Computed values

Task: estimate the B3LYP-D4/C-PCM result for the first transition state in the aqueous cleavage of the Si-O bond of Si(OH)3-OB(OH)2 (a cluster model of borosilicate glass) by H2PO4⁻ (3 further explicit waters, etchant at 1 mol/L, associative path; at this point: Si-O forms).
Answer: silicon–oxygen separation along the bond to the leaving group 1.689 Å, magnitude of the imaginary wavenumber 124 cm^-1, silicon–oxygen separation along the forming bond 2.231 Å and forming bond–leaving group bond angle 175 °

Q: What does ωB97X-D3(BJ) give for the pre-reactive complex for Si(OCH3)3(CH2CH2CH3) + cyclo-(NHSiH2NHSiH2) → Si(OCH3)2(CH2CH2CH3)(NHSiH2NHSiH2OCH3) (gas phase) (singlet; second reactant: a molecular model of a silazane ring of two Si; surface modeled: silicon nitride)?
A: The Si-O bond length (bond that breaks during the reaction) is 1.64 Å, the Mayer bond order for the silicon–oxygen bond that undergoes cleavage in the reaction is 1.13, the Si-N bond length (bond that breaks during the reaction) is 1.73 Å, the Mayer bond order for the silicon–nitrogen bond that undergoes cleavage in the reaction is 1.04, the r(Si–N) for the bond made in the reaction is 3.42 Å and the MBO(Si–N) for the bond formed during the reaction is 0.03.

Task: estimate the B3LYP-D4/C-PCM result for the first intermediate in the aqueous cleavage of the Si-O bond of Si(CH2OH)(OH)2-OSiH3 (a cluster model of a low-k film or a silane's monolayer) by H3PO4 (3 further explicit waters, etchant at 1 mol/L, associative path; at this point: adduct).
Answer: silicon–oxygen separation along the bond to the leaving group 1.737 Å

Q: What does B3LYP-D4/C-PCM give for the second transition state in the aqueous cleavage of the Si-O bond of Si(OSiH3)2(O⁻)-OSiH3 (a cluster model of SiO2 in an alkali) by water (3 further explicit waters, in pure water, associative path; at this point: Si-O breaks)?
A: The silicon–oxygen separation along the bond to the leaving group is 2.323 Å and the magnitude of the imaginary wavenumber is 163 cm^-1.

Q: What does B3LYP-D4/C-PCM give for the intermediate in the aqueous cleavage of the Si-O bond of Si(OH)3-OSiH3 (a cluster model of SiO2) by H3PO4 (4 further explicit waters, etchant at 1 mol/L, associative path; at this point: adduct)?
A: The silicon–oxygen separation along the bond to the leaving group is 1.732 Å.

Task: estimate the B3LYP-D4/C-PCM result for the second transition state in the aqueous cleavage of the Si-O bond of Si(OSi(OH)3)F2-OSi(OH)3 (a cluster model of SiO2) by HF2⁻ (3 further explicit waters, etchant at 1 mol/L, associative path; at this point: Si-F forms and H transfer).
Answer: silicon–oxygen separation along the bond to the leaving group 1.685 Å, magnitude of the imaginary wavenumber 130 cm^-1, silicon–fluorine separation along the forming bond 2.182 Å and forming bond–leaving group bond angle 177 °

Q: What does B3LYP-D4/C-PCM give for the second TS in the aqueous Si-O bond-breaking reaction between H3PO4 and the Si(OH)2F-OSiH3 cluster model of SiO2 (4 further explicit waters, etchant at 1 mol/L, associative path; at this point: Si-O breaks and H transfer)?
A: The silicon–oxygen separation along the bond to the leaving group is 2.286 Å and the magnitude of the imaginary wavenumber is 160 cm^-1.

Q: What does ωB97X-D3(BJ) give for the reactant complex of the gas-phase ligand exchange Cu(acac)2 + SiH2I2 → Cu(acac)I + SiH2IOC(CH3)(CHC(CH3)(O)) (doublet; acac: acetylacetonate)?
A: The r(Si–O) for the bond made in the reaction is 3.07 Å and the MBO(Si–O) for the bond formed during the reaction is 0.04.

Q: What does B3LYP-D4/C-PCM give for the third intermediate in the aqueous cleavage of the Si-O bond of SiF3-OAl(OH)3⁻ (a cluster model of a silicate of Al) by HF (3 further explicit waters, etchant at 1 mol/L, associative path; at this point: adduct)?
A: The silicon–oxygen separation along the bond to the leaving group is 1.857 Å.

Task: estimate the B3LYP-D4/C-PCM result for the transition state in the aqueous cleavage of the Si-O bond of Si(C2H5)(CH3)2-OSiH3 (a cluster model of a silylated oxide or low-k film) by HF (3 further explicit waters, etchant at 1 mol/L, direct path with no adduct; at this point: Si-F forms, Si-O breaks and 4 H transfers).
Answer: silicon–oxygen separation along the bond to the leaving group 1.900 Å, magnitude of the imaginary wavenumber 452 cm^-1, silicon–fluorine separation along the forming bond 1.898 Å and forming bond–leaving group bond angle 171 °

Q: What does B3LYP-D4/C-PCM give for the second intermediate in the aqueous cleavage of the Si-O bond of Si(OSiH3)(OH)2-OH (a cluster model of SiO2) by HF with HCl (3 further explicit waters, etchant at 1 mol/L, its parts already together, associative path; at this point: adduct)?
A: The silicon–oxygen separation along the bond to the leaving group is 1.864 Å, the d(Si–F) of the new bond is 1.705 Å and the entering group–reaction centre–leaving group bond angle is 179 °.

Task: estimate the B3LYP-D4/C-PCM result for the second intermediate in the aqueous cleavage of the Si-O bond of SiF3-OSn(OH)3 (a cluster model of a silicate of Sn) by H3PO4 (3 further explicit waters, etchant at 1 mol/L, associative path; at this point: adduct).
Answer: silicon–oxygen separation along the bond to the leaving group 1.797 Å